{"formula": "α-Al2O3", "case": "complex formed by an O vacancy and C replacing O (VO–CO), net spin 1 μB at charge +3 and 0 μB at charge +2", "xc": "DD-r2SCAN", "remark": "it has rearranged away from the named sites; one charge is never the lowest (negative U); such barriers missed their lab check, and real ones can be far lower", "classical capture barrier from the configuration-coordinate curves (hole capture at charge +2) [eV]": 0.56, "Marcus capture barrier (hole capture at charge +2) [eV]": 0.40}